crystal, space group, method, remark, mixing energy relative to CdHg3Se4 and CdHg3Te4 in the I-42m structure [meV per atom]
ordered Cd0.25Hg0.75Te0.5Se0.5, C2, MS2, doubtful: it includes the strain energy of another functional's geometry, 4.485
ordered Cd0.25Hg0.75Te0.75Se0.25, Cm, HSE06, doubtful: it includes the strain energy of another functional's geometry, 6.412